Computed values

ZrHf₂Sc₃N₆ (No. 12) | PBEsol | electronic density of states near the Fermi level (within about 0.4 eV): 0.239 states/eV per atom | Hill shear modulus: 179.9 GPa | E_Hill: 432.8 GPa | Poisson's ratio (Voigt–Reuss–Hill average): 0.203 | polycrystalline P-wave velocity: 7.695 km s⁻¹ | transverse acoustic velocity v_T in polycrystalline form: 4.697 km s⁻¹
CoRu₂ (No. 164), Fe on the Ru site (Fe_Ru), 1 in 18 | r²SCAN | electronic density of states near the Fermi level (within about 0.4 eV): 1.135 states/eV per atom | spin polarization ratio near the Fermi energy: -17.29 % | highest spin magnetic moment among all atomic sites: 2.960 μ_B
SnSi₇C₂ (No. 8), neutral Si vacancy (V_Si) (site 6 of 7), 30-atom cell | PBEsol | electronic density of states near the Fermi level (within about 0.4 eV): 0.107 states/eV per atom
4Hb-tantalum diselenide (No. 194) | PBEsol | electronic density of states near the Fermi level (within about 0.4 eV): 0.548 states/eV per atom